First-principles data

Cu2In2Se3S (C2, no. 5) by HSE06+D3 -> formation energy from the elements -0.56 eV atom⁻¹
huntite-type TbGa3(BO3)4 by r2SCAN -> formation energy from the elements -2.60 eV atom⁻¹